First-principles data

compound	space group	case	functional	remark	calculated band-gap energy [eV]	lab value
C₁₇H₁₅NO₄	P1	-	HSE06+D3	-	3.6	-
CrCuBaAs₂	I4̄m2	120° spiral magnetic order	AM05	-	0.0	-
SnBe₂GePAs₃	P1	in the unit cell of Be₂SnPbPAs₃	DFT-r2SCAN	-	0.9	-
SrPtAu4	P-6m2	-	DFT-PBEsol	-	0.0	-
TaLiS₃	Pnma	biaxially strained by +1% in the (010) plane	evGW0@r2SCAN	-	1.7	-
Ge2SnSiO8	Pmmm	+1% uniaxial strain along [001]	evGW0@PBEsol	-	4.0	-
GaAu₄Ca₂Ge₃	P4̄m2	under an applied pressure of 4 GPa	PBEsol+SOC	-	0.0	-
ScCd₂CuTe₄	Aem2	-	B3PW91	-	2.2	-
IrMn₃	Pm3̄n	-	DFT-r2SCAN	not the ground state	0.0	IrMn3 (L12 (AuCu3 type), Pm-3m): band gap = 0 eV (metallic, no gap)
CSe₂	P4₂/mnm	under an applied pressure of 2 GPa	GLLB-SC	-	2.7	-
Ga₃Ag₂Ba	P6/mmm	-	TPSS	-	0.0	-
AlGa₂Ni₄Gd	R3̄m	-	DFT-HSE06	-	0.0	-
rhombohedral S	R-3	-2.25% biaxial strain in the (11-20) plane, other dimensions held	DFT (LDA)	-	2.0	unstrained S (Fddd): band gap = 2.65 eV (298 K)
HfSn2O6	P-31m	-	evGW0@PBEsol	-	4.8	-
PdCaSi₂Ge	I4mm	-	optB88-vdW	-	0.0	-
Mo₄Ti₃	I4/mmm	under an applied pressure of 10 GPa	DFT-HSE06	-	0.0	-
Pd₄Co₂Fe₂As₃P	Fmm2	-	HSEsol	-	0.0	-
Ge₈H₁₉AlCl₂N₂	P2₁	-	rev-vdW-DF2	-	2.9	-
D022 AlNi₃	-	-	HISS	doubtful: it relaxed to a cell whose proportions differ from the given one's by over 8%	0.0	AlNi3 (phase not stated): band gap = 0 eV (metallic, no gap)
SnHfS₄	C2/m	-	HSE06+D3(BJ)	-	1.0	-
Ag₂Se	Pn3̄m	-	LDA+SOC	-	1.3	Ag2Se (P212121): band gap = 0.08 eV (293 K)
Ga₆Sr₄O₁₂S	I4̄3m	-	DD-RSH-CAM	-	5.3	-
Ta₂PbO₆	P4/mmm	-	r2SCAN0	-	4.4	-
BiZn₂CdSb	P3̄m1	biaxially strained by -1% in the (0001) plane	N12	-	0.0	-